| formula | case | method | remark | Bader charge on the reacting Hf atom in the transition state [e] | Bader charge on the reacting O atom in the transition state [e] | Bader charge on the reacting Al atom in the transition state [e] | Bader charge on the reacting C atom in the transition state [e] |
|---|---|---|---|---|---|---|---|
| amorphous HfO₂ with 6.7×10¹⁴ OH/cm² | reaction AlMe2(OiPr) → AlMe(OiPr)* + Me* (AlMe2(OiPr) = isopropoxodimethylaluminium), cell footprint 1.19 nm² | r2SCAN+rVV10 | one patch of a glass that a learned potential made | 2.65 | -1.43 | 2.52 | -0.57 |